adatom of vanadium on free-standing monolayer 2H-MoS2 | rev-vdW-DF2 (remark: not checked against measurements) | zero-charge defect formation energy, bcc vanadium metal reservoir 2.90 eV